{"compound": "Y3AlO", "space_group": "Cmcm", "method": "r²SCAN", "C44 [GPa]": 61.2, "C55 [GPa]": 59.5, "C66 [GPa]": 65.3}
{"compound": "YbVO4", "space_group": "I41/amd", "method": "r²SCAN", "C11 [GPa]": 268, "C12 [GPa]": 50.7, "C13 [GPa]": 91.1, "C33 [GPa]": 323, "C44 [GPa]": 49.0, "C66 [GPa]": 17.7}
{"compound": "monoclinic Y2Co3Ru3B4", "space_group": "P2/m, No. 10", "method": "r²SCAN", "C44 [GPa]": 125, "C55 [GPa]": 110, "C66 [GPa]": 114, "C15 [GPa]": 6.2, "C25 [GPa]": 1.4, "C35 [GPa]": 1.9}
{"compound": "monoclinic TiNb2Se6", "space_group": "C2/m, No. 12", "method": "r2SCAN+rVV10", "C46 [GPa]": 17.8}
{"compound": "CuIrS2", "space_group": "C2/m", "method": "r²SCAN", "C11 [GPa]": 182, "C12 [GPa]": 98.3, "C13 [GPa]": 98.4, "C22 [GPa]": 202, "C23 [GPa]": 96.7, "C33 [GPa]": 205}
{"compound": "orthorhombic TiMnCoPt", "space_group": "Pmmm, No. 47", "method": "r²SCAN", "C44 [GPa]": 67.6, "C55 [GPa]": 105, "C66 [GPa]": 120}
{"compound": "tetragonal La5Mg4In4", "space_group": "I4/m, No. 87", "method": "r²SCAN", "remark": "elastically unstable", "C11 [GPa]": 44.4, "C12 [GPa]": 53.8, "C13 [GPa]": 32.2, "C33 [GPa]": 76.8, "C44 [GPa]": 34.7, "C66 [GPa]": 31.4}
{"compound": "monoclinic Cs4CuAgAs2", "space_group": "C2/m, No. 12", "method": "r2SCAN+rVV10", "C44 [GPa]": 5.4, "C55 [GPa]": 18.2, "C66 [GPa]": 1.3, "C15 [GPa]": 0.8, "C25 [GPa]": 0.0, "C35 [GPa]": -1.8}
{"compound": "monoclinic Sr3Sc2Bi4", "space_group": "C2/m, No. 12", "method": "r2SCAN+rVV10", "C44 [GPa]": 13.7, "C55 [GPa]": 14.6, "C66 [GPa]": 18.1, "C15 [GPa]": 3.5, "C25 [GPa]": 4.6, "C35 [GPa]": -0.9}
{"compound": "monoclinic La2IrAgZn", "space_group": "P21/m, No. 11", "method": "r²SCAN", "C11 [GPa]": 57.8, "C12 [GPa]": 49.6, "C13 [GPa]": 45.0, "C22 [GPa]": 94.7, "C23 [GPa]": 46.6, "C33 [GPa]": 65.8}
{"compound": "trigonal Ba3ScIr2O9", "space_group": "P-3m1, No. 164", "method": "r²SCAN", "C11 [GPa]": 290, "C12 [GPa]": 115, "C13 [GPa]": 113, "C33 [GPa]": 291, "C44 [GPa]": 87.7, "C14 [GPa]": 1.6}
{"compound": "orthorhombic ScPd6In5", "space_group": "Cmmm, No. 65", "method": "r²SCAN", "C11 [GPa]": 199, "C12 [GPa]": 77.1, "C13 [GPa]": 119, "C22 [GPa]": 202, "C23 [GPa]": 124, "C33 [GPa]": 155}